Calculated properties

Crystal  Symmetry  System  Theory  Remark  Surface energy [J m-2]
HfZr3S6  C2/m  (131) surface  r2SCAN+rVV10  -  0.80
alpha-LiMgP (110) surface  -  -  DFT (r2SCAN)  -  0.85
CuZn2InS4  I-4  (102) surface  DFT (r2SCAN)  -  0.56
Mg3Pd3Zn2 (013) surface  Immm  -  DFT (r2SCAN)  -  1.26
Fe5Ga3 (110) surface  Cmmm  -  DFT (r2SCAN)  -  1.62
Sc3Sn (30-31) surface  P63/mmc  -  DFT (r2SCAN)  -  1.19
L12 Pt3Cu (111) surface  Pm-3m  -  r2SCAN+rVV10  -  2.05
MgTaIr2 (100) surface  I4/mmm  -  DFT (r2SCAN)  -  2.48
RbCu4Se3 (101) surface  P4/mmm  -  DFT (r2SCAN)  -  0.27
Ca3Ni4V(SO4)8  C2/m  (11-1) surface  r2SCAN+U  -  0.66
Cu2HgSnTe2S2 (112) surface  Fmm2  -  r2SCAN+rVV10  -  0.46
W2MnB2 (211) surface  P4/mbm  -  DFT (r2SCAN)  -  3.23
LuBeGe (10-11) surface  P-6m2  -  r2SCAN+rVV10  -  1.71
gadolinium pyrosilicate (10-1) surface  P21/c  -  DFT (r2SCAN)  -  0.73
Y4InN3  P63/mmc  (10-13) surface  r2SCAN+rVV10  perhaps lowered by a distortion  1.67
Rb8Na16TaSb7Se32 (301) surface  I-42m  -  DFT (r2SCAN)  perhaps lowered by a distortion  0.30